First-principles data

- amorphous In-Zn mixed oxide with a molar In-to-Zn ratio of 1:2, Zn atom (bonded to 5 O; to 4 O without the defect; 3.07 Å from the defect) at an O vacancy holding one H (charge +1; as H on metal; the missing O was bonded to 1 In and 3 Zn; nearest metals Zn at 1.7 Å, Zn at 2.0 Å, Zn at 2.3 Å, In at 2.8 Å and In at 3.1 Å): r2SCAN (remark: not checked against measurements; a learned potential made the glass; includes a lasting rearrangement of the glass; without the cell's charged background, about 0.2 eV higher per unit of positive charge; with the core hole its sign may differ) initial-state Zn 1s core-level binding energy shift relative to the Zn average in the defect-free film -0.32 eV, initial-state Zn 1s core-level shift (CLS) from the same atom's binding energy in the pristine structure -0.38 eV
- amorphous Ga-Zn mixed oxide with a molar Ga-to-Zn ratio of 1:5, Zn atom (bonded to 5 O; to 4 O without the defect; 2.36 Å from the defect) at interstitial H (charge -1; as a hydroxyl; nearest metals Zn at 2.2 Å, Zn at 2.3 Å, Zn at 2.3 Å, Zn at 2.4 Å and Zn at 2.5 Å): r2SCAN (remark: not checked against measurements; a learned potential made the glass; it may ionize in a larger cell; metals trap two of the electrons, and in HSE06 such forms are almost never as stable as charge +1; without the cell's charged background, about 0.2 eV higher per unit of positive charge; with the core hole its sign may differ) initial-state Zn 1s core-level binding energy shift relative to the Zn average in the defect-free film -0.10 eV, initial-state Zn 1s core-level shift (CLS) from the same atom's binding energy in the pristine structure -0.10 eV
- amorphous phase of In-Ga-Zn-O with 1:2:1 cation stoichiometry, Zn atom (bonded to 5 O; 3.85 Å from the defect) at interstitial H (charge +1; as a hydroxyl; nearest metals Ga at 2.4 Å, Ga at 2.5 Å, Zn at 2.9 Å, In at 3.1 Å and Ga at 3.2 Å): r2SCAN (remark: not checked against measurements; a learned potential made the glass; without the cell's charged background, about 0.2 eV higher per unit of positive charge; with the core hole its sign may differ) initial-state Zn 1s core-level binding energy shift relative to the Zn average in the defect-free film -0.19 eV, initial-state Zn 1s core-level shift (CLS) from the same atom's binding energy in the pristine structure -0.04 eV
- amorphous phase of In-Ga-Zn-O with 1:3:6 cation stoichiometry, Zn atom (bonded to 4 O; 1.91 Å from the defect) at an O vacancy with one H 3.6 Å away (charge -1; as H on metal; the missing O was bonded to 4 Zn; the metals nearest to the vacant site are Zn at 1.6 Å, In at 1.6 Å, Zn at 1.9 Å, Zn at 3.3 Å and Zn at 3.5 Å): r2SCAN (remark: not checked against measurements; a learned potential made the glass; metals trap two of the electrons, and in HSE06 such forms are almost never as stable as charge +1; without the cell's charged background, about 0.2 eV higher per unit of positive charge; with the core hole its sign may differ) initial-state Zn 1s core-level binding energy shift relative to the Zn average in the defect-free film 0.21 eV, initial-state Zn 1s core-level shift (CLS) from the same atom's binding energy in the pristine structure 0.63 eV
- amorphous In-Zn mixed oxide with a molar In-to-Zn ratio of 1:3, Zn atom (with a share of the trapped electrons; neighbours O at 1.98, 2.03 and 2.08 Å; nearest metal Zn at 2.86 Å; 4.31 Å from the defect) at interstitial H (charge -1; as a hydroxyl; nearest metals In at 2.4 Å, In at 2.5 Å, Zn at 2.6 Å, Zn at 2.8 Å and In at 3.0 Å): r2SCAN (remark: not checked against measurements; a learned potential made the glass; it may ionize in a larger cell; metals trap two of the electrons, and in HSE06 such forms are almost never as stable as charge +1; without the cell's charged background, about 0.2 eV higher per unit of positive charge; with the core hole its sign may differ) initial-state Zn 1s core-level binding energy shift relative to the Zn average in the defect-free film 0.70 eV, initial-state Zn 1s core-level shift (CLS) from the same atom's binding energy in the pristine structure 0.48 eV
- amorphous Ga-Zn mixed oxide with a molar Ga-to-Zn ratio of 1:2, Zn atom (bonded to 4 O; 3.32 Å from the defect) at an O vacancy holding one H (charge -1; as H on metal; the missing O was bonded to 1 Ga and 3 Zn; nearest metals Zn at 1.3 Å, Ga at 1.7 Å, Zn at 2.0 Å, Zn at 2.1 Å and Zn at 3.2 Å): r2SCAN (remark: not checked against measurements; a learned potential made the glass; it may ionize in a larger cell; metals trap two of the electrons, and in HSE06 such forms are almost never as stable as charge +1; without the cell's charged background, about 0.2 eV higher per unit of positive charge; with the core hole its sign may differ) initial-state Zn 1s core-level binding energy shift relative to the Zn average in the defect-free film 0.05 eV, initial-state Zn 1s core-level shift (CLS) from the same atom's binding energy in the pristine structure -0.09 eV
- amorphous phase of In-Ga-Zn-O with 2:1:3 cation stoichiometry, Zn atom (bonded to 4 O; 3.26 Å from the defect) at an O vacancy (charge 0; the missing O was bonded to 1 In, 1 Ga and 1 Zn; nearest metals Ga at 1.7 Å, Zn at 1.7 Å, In at 2.2 Å, In at 3.0 Å and Zn at 3.3 Å): r2SCAN (remark: not checked against measurements; a learned potential made the glass; with the core hole its sign may differ) initial-state Zn 1s core-level binding energy shift relative to the Zn average in the defect-free film 0.00 eV, initial-state Zn 1s core-level shift (CLS) from the same atom's binding energy in the pristine structure 0.01 eV
- amorphous In-Ga-Zn oxide (In:Ga:Zn = 5:1:6), Zn atom (bonded to 4 O; 3.88 Å from the defect) at interstitial H (charge -1; as H on metal; nearest metals Zn at 1.6 Å, Zn at 1.9 Å, In at 2.0 Å, Zn at 2.2 Å and In at 3.4 Å): r2SCAN (remark: not checked against measurements; a learned potential made the glass; usually not the lowest form at this charge; without the cell's charged background, about 0.2 eV higher per unit of positive charge; with the core hole its sign may differ) initial-state Zn 1s core-level binding energy shift relative to the Zn average in the defect-free film 0.18 eV, initial-state Zn 1s core-level shift (CLS) from the same atom's binding energy in the pristine structure 0.01 eV
- amorphous In-Zn oxide (In:Zn = 5:1), Zn atom (bonded to 5 O; 3.18 Å from the defect) at an O vacancy (charge +2; the missing O was bonded to 3 In and 1 Zn; nearest metals Zn at 1.3 Å, In at 2.3 Å, In at 2.4 Å, In at 2.9 Å and Zn at 3.2 Å): r2SCAN (remark: not checked against measurements; a learned potential made the glass; includes a lasting rearrangement of the glass; without the cell's charged background, about 0.2 eV higher per unit of positive charge; with the core hole its sign may differ) initial-state Zn 1s core-level binding energy shift relative to the Zn average in the defect-free film -0.14 eV, initial-state Zn 1s core-level shift (CLS) from the same atom's binding energy in the pristine structure 0.30 eV
- amorphous Ga-Zn mixed oxide with a molar Ga-to-Zn ratio of 1:1, Zn atom (bonded to 4 O and 1 H; to 4 O without the defect; 1.46 Å from the defect) at an O vacancy holding one H (charge -1; as H on metal; the missing O was bonded to 1 Ga and 2 Zn; nearest metals Zn at 1.5 Å, Zn at 2.1 Å, Ga at 2.7 Å, Ga at 2.9 Å and Ga at 3.4 Å): r2SCAN (remark: not checked against measurements; a learned potential made the glass; metals trap two of the electrons; without the cell's charged background, about 0.2 eV higher per unit of positive charge; with the core hole its sign may differ) initial-state Zn 1s core-level binding energy shift relative to the Zn average in the defect-free film 0.39 eV, initial-state Zn 1s core-level shift (CLS) from the same atom's binding energy in the pristine structure 0.33 eV
- amorphous Ga-Zn mixed oxide with a molar Ga-to-Zn ratio of 2:1, Zn atom (bonded to 4 O; 3.48 Å from the defect) at an O vacancy holding one H (charge +1; as H on metal; the missing O was bonded to 2 Ga and 2 Zn; nearest metals Ga at 2.2 Å, Zn at 2.4 Å, Ga at 2.4 Å, Zn at 2.6 Å and Ga at 3.5 Å): r2SCAN (remark: not checked against measurements; a learned potential made the glass; without the cell's charged background, about 0.2 eV higher per unit of positive charge; with the core hole its sign may differ) initial-state Zn 1s core-level binding energy shift relative to the Zn average in the defect-free film 0.10 eV, initial-state Zn 1s core-level shift (CLS) from the same atom's binding energy in the pristine structure 0.37 eV
- low-density a-InGaZnO4 model with ρ = 5.24 g·cm⁻³, Zn atom (bonded to 4 O; 2.74 Å from the defect) at interstitial H (charge +1; as a hydroxyl; nearest metals Zn at 2.4 Å, Zn at 2.4 Å, Zn at 2.7 Å, In at 2.8 Å and Ga at 2.9 Å): r2SCAN (remark: not checked against measurements; a learned potential made the glass; includes a lasting rearrangement of the glass; without the cell's charged background, about 0.2 eV higher per unit of positive charge; with the core hole its sign may differ) initial-state Zn 1s core-level binding energy shift relative to the Zn average in the defect-free film -0.46 eV, initial-state Zn 1s core-level shift (CLS) from the same atom's binding energy in the pristine structure -0.38 eV
- amorphous phase of In-Ga-Zn-O with 1:1:2 cation stoichiometry, Zn atom (bonded to 4 O; 2.52 Å from the defect) at an O vacancy holding one H (charge -1; as H on metal; the missing O was bonded to 2 Ga and 1 Zn; nearest metals Ga at 1.5 Å, Ga at 1.7 Å, Zn at 2.1 Å, Zn at 3.2 Å and Zn at 3.4 Å): r2SCAN (remark: not checked against measurements; a learned potential made the glass; metals trap two of the electrons, and in HSE06 such forms are almost never as stable as charge +1; without the cell's charged background, about 0.2 eV higher per unit of positive charge; with the core hole its sign may differ) initial-state Zn 1s core-level binding energy shift relative to the Zn average in the defect-free film -0.01 eV, initial-state Zn 1s core-level shift (CLS) from the same atom's binding energy in the pristine structure -0.03 eV
- amorphous In-Zn oxide (In:Zn = 2:1), Zn atom (bonded to 3 O; to 4 O without the defect; 1.82 Å from the defect) at an O vacancy (charge 0; the missing O was bonded to 3 In and 1 Zn; nearest metals In at 1.6 Å, Zn at 1.8 Å, In at 2.0 Å, In at 2.9 Å and In at 3.7 Å): r2SCAN (remark: not checked against measurements; a learned potential made the glass; includes a lasting rearrangement of the glass; with the core hole its sign may differ) initial-state Zn 1s core-level binding energy shift relative to the Zn average in the defect-free film 0.38 eV, initial-state Zn 1s core-level shift (CLS) from the same atom's binding energy in the pristine structure 0.52 eV
- amorphous In-Ga-Zn oxide (In:Ga:Zn = 3:1:1), Zn atom (with a share of the trapped electrons; neighbours O at 1.97, 2.00 and 2.04 Å; nearest metal In at 2.56 Å; 4.96 Å from the defect) at interstitial H (charge -1; as a hydroxyl; nearest metals Zn at 2.6 Å, In at 2.9 Å, In at 2.9 Å, Ga at 3.0 Å and In at 3.1 Å): r2SCAN (remark: not checked against measurements; a learned potential made the glass; it may ionize in a larger cell; metals trap two of the electrons, and in HSE06 such forms are almost never as stable as charge +1; without the cell's charged background, about 0.2 eV higher per unit of positive charge; with the core hole its sign may differ) initial-state Zn 1s core-level binding energy shift relative to the Zn average in the defect-free film 0.70 eV, initial-state Zn 1s core-level shift (CLS) from the same atom's binding energy in the pristine structure 0.47 eV
- amorphous In-Zn mixed oxide with a molar In-to-Zn ratio of 1:5, Zn atom (with a share of the trapped electrons; neighbours O at 1.96, 1.98 and 1.99 Å; nearest metal Zn at 2.34 Å; 4.86 Å from the defect) at interstitial H (charge -1; as a hydroxyl; nearest metals Zn at 2.3 Å, Zn at 2.3 Å, Zn at 2.6 Å, In at 2.6 Å and In at 2.6 Å): r2SCAN (remark: not checked against measurements; a learned potential made the glass; metals trap two of the electrons, and in HSE06 such forms are almost never as stable as charge +1; without the cell's charged background, about 0.2 eV higher per unit of positive charge; with the core hole its sign may differ) initial-state Zn 1s core-level binding energy shift relative to the Zn average in the defect-free film 0.70 eV, initial-state Zn 1s core-level shift (CLS) from the same atom's binding energy in the pristine structure 0.64 eV